{"formula": "neutral In atom interacting with a neutral Bi atom in vacuum", "case": "lowest-lying state found, measured from the free-atom dissociation limit", "xc": "scalar-relativistic LDA", "remark": "not checked against measurements", "interaction energy (0.4 Å apart) [eV]": 8822.3, "interaction energy (0.45 Å apart) [eV]": 6190.9, "interaction energy (0.5 Å apart) [eV]": 4498.8, "interaction energy (0.6 Å apart) [eV]": 2538.7, "interaction energy (0.7 Å apart) [eV]": 1475.1, "interaction energy (0.8 Å apart) [eV]": 887.0}
{"formula": "a-Al₂O₃ (7.2 OH/nm²)", "case": "reaction [C4H10O3Si]H* + MoO2Cl2 → [C4H10O3Si]MoO2Cl* + HCl at a full inhibitor layer of butyltrihydroxysilane (bound by Si(nBu)(OH)3 + OH* → SiC4H11O3* + H2O; 3.6 per nm²), less one molecule per cell,, 1.11 nm² of surface per supercell", "xc": "ωB97M-V//r2SCAN+rVV10", "remark": "not checked against measurements; one patch of a glass that a learned potential made; the reference layer relaxed to a lower form; the slab has a lower form", "reaction energy (from the separated reactants to the adsorbed products) [eV]": -0.42}